Simulation summary

formula & space group & method & remark & E$_{mix}$ (ref. Ru$_2$Si$_3$ and Ni$_2$Si$_3$, both P$\bar{4}$c2) [meV atom⁻¹] \\
\hline
NiRu$_7$Si$_{12}$ & No. 21 & r2SCAN & doubtful: the cell and its end members may not have kept one structure & 28.57 \\